Simulation summary

| Crystal | System | Functional | Remark | Result |
|---|---|---|---|---|
| SiBrI3(ads) → SiBrI2(ads) + I(ads) on HfSi(210) (Si termination, b < c < a setting) | - | r2SCAN+rVV10//rev-vdW-DF2 | the same calculation in rev-vdW-DF2 missed its lab check; it probably has a faster way to split; a reactant or product has no intact minimum | transition-state level on the energy profile, with the gas-phase reactant as zero -3.35 eV |
| CH3CH(CH3)OH* → CH3CH(CH2)OH* + H* on Ru(0001) precovered with 1.3 hfac nm⁻² | 1.59 nm² cell, hfac: hexafluoroacetylacetonate | rev-vdW-DF2 | this method missed its lab check on clean surfaces' barriers; any barrier to entering the layer is left out | transition-state level on the energy profile, with the gas-phase reactant as zero -0.82 eV |
| HCOOH* dissociation to HCOO* + H* on CH2CHCH2/Ir(111) with 2.9 CH2CHCH2 species/nm² | in-plane cell area 1.03 nm² | r2SCAN+rVV10//rev-vdW-DF2 | the same calculation in rev-vdW-DF2 missed its lab check on clean surfaces' barriers; any barrier to entering the layer is left out | transition-state level on the energy profile, with the gas-phase reactant as zero -0.73 eV |
| CH3CH(CH3)OH* dissociation to CH3CH(CH2)OH* + H* on CH2CHCH2/Rh(111) with 3.0 CH2CHCH2 species/nm² | in-plane cell area 1.01 nm² | rev-vdW-DF2 | this method missed its lab check on clean surfaces' barriers; any barrier to entering the layer is left out | transition-state level on the energy profile, with the gas-phase reactant as zero 0.19 eV |
| the reaction Al(C2H5)3* → Al(C2H5)2* + C2H5* on Al/Co-terminated CoAl(110) precovered with 4.4 C2H5 per nm² | 0.91 nm² cell | r2SCAN+rVV10//rev-vdW-DF2 | the same calculation in rev-vdW-DF2 missed its lab check on clean surfaces' barriers; the layer rearranges into a higher form than its reference, and a lower one may exist; getting through the layer probably has a higher barrier; the slab's lower magnetic state isn't used | transition-state level on the energy profile, with the gas-phase reactant as zero -0.24 eV |
| dissociation of adsorbed Si2Cl6 into adsorbed SiCl2SiCl3 and Cl on the I-covered, Si-terminated NbSi2(10-12) surface (5.2 I nm⁻²) | in-plane cell area 1.53 nm² | RPBE//rev-vdW-DF2 | DFT didn't follow the whole path | transition-state level on the energy profile, with the gas-phase reactant as zero 2.44 eV |
| the reaction SiH3CH3* → CH3* + SiH3* on Si-terminated TaSi2(10-12) precovered with 3.9 N(CH3)2 per nm² | 1.53 nm² cell | optB88-vdW//rev-vdW-DF2 | the same calculation in rev-vdW-DF2 missed its lab check on clean surfaces' barriers; the layer rearranges into a higher form than its reference, and a lower one may exist; only an estimate, as no saddle converged | transition-state level on the energy profile, with the gas-phase reactant as zero 2.25 eV |
| bond scission (CH3)2NNH2(a) → CH3N(CH2)NH2(a) + H(a) on Mo(110) with an ethylbenzene adlayer of 1.7 molecules/nm² | 1.75 nm² cell, PhEt: ethylbenzene | RPBE//rev-vdW-DF2 | the search may have missed a lower arrangement of the layer; any barrier to entering the layer is left out | transition-state level on the energy profile, with the gas-phase reactant as zero 0.57 eV |
| reaction Co(Me-amd)2* → Co(CH3NC(CH3)NCH2)(Me-amd)* + H* on Co/Si-terminated CoSi(100) precovered with 2.6 Me-amd per nm² | 1.56 nm² cell, Me-amd: N,N'-dimethylacetamidinate | r2SCAN+rVV10//rev-vdW-DF2 | the same calculation in rev-vdW-DF2 missed its lab check on clean surfaces' barriers; the surface itself rearranges; the energy of spin polarization is rev-vdW-DF2's; the layer rearranges into a higher form than its reference, and a lower one may exist; any barrier to entering the layer is left out; the slab's lower magnetic state isn't used; may be bound too weakly, as this method favours another spin | transition-state level on the energy profile, with the gas-phase reactant as zero -0.50 eV |
| the reaction SiH2I2* → SiH2I* + I* on Si-terminated Mo3Si(110) precovered with 17.0 O per nm² | 1.35 nm² cell | r2SCAN+rVV10//rev-vdW-DF2 | the same calculation in rev-vdW-DF2 missed its lab check on clean surfaces' barriers; the layer has a lower arrangement that the search missed; the surface itself rearranges; counts from the reactant's rearranged layer; the top may be too high, as its layer is in a higher form than the reactant's; the search may have missed a lower arrangement of the layer; may include a further rebuilding of the surface; any barrier to entering the layer is left out; only an estimate, as no saddle converged | transition-state level on the energy profile, with the gas-phase reactant as zero -0.36 eV |
| reaction Ti(N(CH3)2)3(Cp)* → Ti(N(CH3)2)3* + (Cp)* on Si-terminated C54-TiSi2(111) precovered with 7.7 CH3 per nm² | in-plane cell area 1.82 nm² | rev-vdW-DF2 | this method missed its lab check on clean surfaces' barriers; the surface itself rearranges; only an estimate, as no saddle converged | transition-state level on the energy profile, with the gas-phase reactant as zero 1.52 eV |
| WOCl2–O bond-breaking step WO2Cl2* → WOCl2* + O* on Si-terminated t-WSi2(112) with 4.0 N(CH3)2 nm⁻² preadsorbed | in-plane cell area 1.24 nm² | r2SCAN+rVV10//rev-vdW-DF2 | the same calculation in rev-vdW-DF2 missed its lab check on clean surfaces' barriers; the surface itself rearranges; the layer rearranges into a higher form than its reference, and a lower one may exist; any barrier to entering the layer is left out | transition-state level on the energy profile, with the gas-phase reactant as zero -0.92 eV |
| reaction Sc(acac)3* → Sc(CH3C(O)CHC(CH2)O)(acac)2* + H* on Al/Sc-terminated Al3Sc(111) precovered with 6.9 H per nm² | 2.03 nm² cell, acac: acetylacetonate | optB88-vdW//rev-vdW-DF2 | the same calculation in rev-vdW-DF2 missed its lab check on clean surfaces' barriers; the search may have missed a lower arrangement of the layer; any barrier to entering the layer is left out | transition-state level on the energy profile, with the gas-phase reactant as zero -1.54 eV |
| elementary step Si2H6* → 2 SiH3* on a NiSi(111) slab exposing both Ni and Si and precovered with 8.6 CO/nm² | in-plane cell area 1.16 nm² | r2SCAN+rVV10//rev-vdW-DF2 | the same calculation in rev-vdW-DF2 missed its lab check on clean surfaces' barriers; the saddle has no imaginary mode on a rigid slab; the surface itself rearranges; the layer rearranges into a higher form than its reference, and a lower one may exist; DFT didn't follow the whole path | transition-state level on the energy profile, with the gas-phase reactant as zero 1.48 eV |
| reaction Ti(N(CH3)2)2Cl2* → Ti(CH3NCH2)(N(CH3)2)Cl2* + H* on Al-terminated Al3Ti(110) precovered with 2.9 N(CH3)2 per nm² | in-plane cell area 1.4 nm² | rev-vdW-DF2 | this method missed its lab check on clean surfaces' barriers; the program warned about an electronic state; the layer rearranges into a higher form than its reference, and a lower one may exist | transition-state level on the energy profile, with the gas-phase reactant as zero 0.72 eV; TS energy shift, covered minus clean surface, gas-referenced 1.29 eV |
| bond-breaking step that turns adsorbed CH3C(CH3)C(CH3)CH3 into adsorbed CH3C(CH2)C(CH3)CH3 plus hydrogen adatom on Al/Ru-terminated RuAl(110) | - | RPBE//rev-vdW-DF2 | - | transition-state level on the energy profile, with the gas-phase reactant as zero 0.79 eV |
| reaction Cu(hfac)(cod)* → Cu(hfac)* + cod* on Al-terminated θ-CuAl2(001) precovered with 3.8 C2H5 per nm² | 1.83 nm² cell, cod: 1,5-cyclooctadiene, hfac: hexafluoroacetylacetonate | RPBE//rev-vdW-DF2 | the surface itself rearranges; the layer rearranges into a higher form than its reference, and a lower one may exist; further bonds break past the saddle | transition-state level on the energy profile, with the gas-phase reactant as zero 1.68 eV |
| SiH2Cl2* → SiHCl2* + H* on the Si-terminated CoSi2(111) surface with 3.4 acac/nm² preadsorbed | 1.49 nm² cell, acac: acetylacetonate | RPBE//rev-vdW-DF2 | the layer has a lower arrangement that the search missed; the surface itself rearranges; counts from the reactant's rearranged layer; the top may be too high, as its layer is in a higher form than the reactant's | transition-state level on the energy profile, with the gas-phase reactant as zero 2.35 eV |
| elementary step MoOCl4* → MoOCl3* + Cl* on the Si termination of tetragonal MoSi2(112) at 7.3 nm⁻² H precoverage | in-plane cell area 1.24 nm² | rev-vdW-DF2 | this method missed its lab check on clean surfaces' barriers; the saddle has no imaginary mode on a rigid slab; the surface itself rearranges; the layer rearranges into a higher form than its reference, and a lower one may exist; any barrier to entering the layer is left out | transition-state level on the energy profile, with the gas-phase reactant as zero -2.04 eV |
| fragmentation of surface-bound Al(C2H5)3 into surface-bound Al(C2H5)2 and C2H5 on RhAl(110) with Al/Rh termination and a pre-existing Rh adlayer of 15.8 atoms nm⁻² | in-plane cell area 1.01 nm² | rev-vdW-DF2 | this method missed its lab check on clean surfaces' barriers | transition-state level on the energy profile, with the gas-phase reactant as zero -2.99 eV; TS energy shift, covered minus clean surface, gas-referenced -1.50 eV |